Computed values

r²SCAN with a full core hole gives an O atom (neighbours Ga at 1.85 Å (which has 4 O), In at 2.09 Å (6 O), In at 2.11 Å (6 O)) in amorphous multicomponent oxide with In, Ga and Zn cations in a mole ratio of 2:2:1 (quenched, defect-free, sample ID 4, 1 eV broadening applied, energy calibrant: measured ZnO peak) (remark: such values missed their lab check; a learned potential made the glass) an energy of the 5th of 5 peaks in the oxygen K-edge X-ray absorption spectrum of 546.2 eV.

LAK with a full core hole on r²SCAN geometries gives an O atom (neighbours Ga at 1.86 Å (which has 5 O), Zn at 1.87 Å (4 O), In at 2.05 Å (5 O); 2.51 Å from the defect) at an O vacancy (charge +2; the missing O was bonded to 2 In and 2 Zn; nearest metals Zn at 2.2 Å, Zn at 2.4 Å, In at 2.5 Å, In at 2.7 Å and Ga at 2.9 Å) in amorphous In-Ga-Zn oxide (In:Ga:Zn = 2:1:1) (1 eV broadening, energy scale calibrated to ZnO's measured peak) (remark: such values missed their lab check; a learned potential made the glass; includes a lasting rearrangement of the glass) an energy of the 5th of 5 peaks in the oxygen K-edge X-ray absorption spectrum of 545.6 eV.

r²SCAN with half a core hole gives an O atom (neighbours Zn at 1.90 Å (which has 5 O), In at 2.02 Å (5 O), In at 2.14 Å (6 O)) in amorphous multicomponent oxide with In, Ga and Zn cations in a mole ratio of 5:1:3 (quenched, defect-free, sample ID 4, 1 eV broadening applied, energy calibrant: measured ZnO peak) (remark: such values missed their lab check; a learned potential made the glass) an energy of the 5th of 5 peaks in the oxygen K-edge X-ray absorption spectrum of 545.0 eV.

LAK with a full core hole on r²SCAN geometries gives an O atom (neighbours Ga at 1.84 Å (which has 3 O), Zn at 1.95 Å (5 O), Zn at 1.98 Å (5 O); 2.53 Å from the defect) at an O vacancy (charge 0; the missing O was bonded to 1 In, 1 Ga and 2 Zn; nearest metals Ga at 1.5 Å, Zn at 1.7 Å, In at 2.3 Å, Zn at 2.6 Å and Zn at 3.3 Å) in non-crystalline InGaZnO$_{4}$ (broadened by 1 eV, energy scale aligned to the experimental peak of ZnO) (remark: such values missed their lab check; a learned potential made the glass) an energy of the 5th of 5 peaks in the oxygen K-edge X-ray absorption spectrum of 546.6 eV.

LAK with a full core hole on r²SCAN geometries gives an O atom (neighbours Ga at 1.82 Å (which has 4 O), Zn at 1.85 Å (4 O), In at 2.22 Å (4 O); 3.37 Å from the defect) at an O vacancy (charge 0; the missing O was bonded to 3 In and 1 Ga; nearest metals Ga at 1.5 Å, In at 1.8 Å, In at 2.3 Å, In at 2.8 Å and In at 3.8 Å) in amorphous In-Ga-Zn oxide (In:Ga:Zn = 4:1:1) (1 eV broadening, energy scale calibrated to ZnO's measured peak) (remark: such values missed their lab check; a learned potential made the glass) an energy of the 5th of 5 peaks in the oxygen K-edge X-ray absorption spectrum of 546.7 eV.

LAK with a full core hole on r²SCAN geometries predicts that an O atom (neighbours Ga at 1.89 Å (which has 5 O), Zn at 2.08 Å (5 O), In at 2.10 Å (6 O), In at 2.26 Å (6 O)) in amorphous multicomponent oxide with In, Ga and Zn cations in a mole ratio of 4:2:3 (quenched, defect-free, sample ID 4, 1 eV broadening applied, energy calibrant: measured ZnO peak) (remark: such values missed their lab check; a learned potential made the glass) has an energy of the 5th of 5 peaks in the oxygen K-edge X-ray absorption spectrum of 546.8 eV.

r²SCAN with a full core hole gives an O atom (neighbours Ga at 1.83 Å (which has 4 O), Zn at 1.98 Å (4 O), In at 2.14 Å (5 O)) in amorphous multicomponent oxide with In, Ga and Zn cations in a mole ratio of 1:1:4 (quenched, defect-free, sample ID 3, 1 eV broadening applied, energy calibrant: measured ZnO peak) (remark: such values missed their lab check; a learned potential made the glass) an energy of the 5th of 5 peaks in the oxygen K-edge X-ray absorption spectrum of 544.9 eV.

r²SCAN with a full core hole predicts that an O atom (neighbours In at 2.06 Å (which has 4 O), In at 2.21 Å (4 O), In at 2.24 Å (5 O); 2.84 Å from the defect) at an O vacancy (charge 0; the missing O was bonded to 3 In; nearest metals In at 1.7 Å, In at 2.0 Å, In at 2.6 Å, In at 3.8 Å and In at 3.8 Å) in non-crystalline In$_{2}$O$_{3}$ (broadened by 1 eV, energy scale aligned to the experimental peak of ZnO) (remark: such values missed their lab check; a learned potential made the glass; it may ionize in a larger cell) has an energy of the 5th of 6 peaks in the oxygen K-edge X-ray absorption spectrum of 542.5 eV and an energy of the 6th of 6 peaks in the oxygen K-edge X-ray absorption spectrum of 546.8 eV.

r²SCAN with half a core hole gives an O atom (neighbours Zn at 2.10 Å (which has 6 O), In at 2.11 Å (6 O), In at 2.20 Å (5 O), In at 2.28 Å (6 O)) in amorphous In-Ga-Zn oxide (In:Ga:Zn = 2:1:2) (defect-free, quenched sample 4, 1 eV broadening, energy scale calibrated to ZnO's measured peak) (remark: such values missed their lab check; a learned potential made the glass) an energy of the 5th of 5 peaks in the oxygen K-edge X-ray absorption spectrum of 545.9 eV.

r²SCAN with a full core hole predicts that an O atom (neighbours Ga at 1.94 Å (which has 6 O), In at 2.06 Å (6 O), In at 2.12 Å (6 O)) in amorphous indium-gallium oxide (3:1 In:Ga) (quenched, defect-free, sample ID 4, 1 eV broadening applied, energy calibrant: measured ZnO peak) (remark: such values missed their lab check; a learned potential made the glass) has an energy of the 5th of 5 peaks in the oxygen K-edge X-ray absorption spectrum of 543.6 eV.

r²SCAN with half a core hole predicts that an O atom (neighbours Ga at 1.89 Å (which has 4 O), In at 2.08 Å (4 O), In at 2.18 Å (5 O); 2.12 Å from the defect) at an O vacancy (charge +2; the missing O was bonded to 2 In and 1 Ga; nearest metals In at 2.2 Å, In at 2.4 Å, Ga at 2.8 Å, Ga at 3.1 Å and Ga at 3.4 Å) in amorphous indium-gallium oxide (1:1 In:Ga) (broadened by 1 eV, energy scale aligned to the experimental peak of ZnO) (remark: such values missed their lab check; a learned potential made the glass; includes a lasting rearrangement of the glass) has an energy of the 5th of 6 peaks in the oxygen K-edge X-ray absorption spectrum of 544.4 eV and an energy of the 6th of 6 peaks in the oxygen K-edge X-ray absorption spectrum of 547.0 eV.

r²SCAN with a full core hole predicts that an O atom (neighbours Zn at 1.87 Å (which has 4 O), Zn at 2.00 Å (4 O), In at 2.23 Å (5 O), In at 2.40 Å (6 O)) in amorphous indium-zinc oxide (1:1 In:Zn) (quenched, defect-free, sample ID 1, 1 eV broadening applied, energy calibrant: measured ZnO peak) (remark: such values missed their lab check; a learned potential made the glass) has an energy of the 5th of 5 peaks in the oxygen K-edge X-ray absorption spectrum of 544.0 eV.

r²SCAN with half a core hole gives an O atom (neighbours In at 2.05 Å (which has 5 O), In at 2.08 Å (5 O), In at 2.20 Å (6 O); 2.98 Å from the defect) at an O vacancy (charge +2; the missing O was bonded to 1 In, 1 Ga and 2 Zn; nearest metals Zn at 2.0 Å, Zn at 2.3 Å, In at 2.6 Å, Ga at 2.6 Å and In at 3.3 Å) in amorphous multicomponent oxide with In, Ga and Zn cations in a mole ratio of 3:1:2 (broadened by 1 eV, energy scale aligned to the experimental peak of ZnO) (remark: such values missed their lab check; a learned potential made the glass) an energy of the 5th of 5 peaks in the oxygen K-edge X-ray absorption spectrum of 543.8 eV.